Ga1 N2 Sc1 in R$\bar{3}$m by hybrid DFT (HSE06) → calculated direct band gap 4.285 eV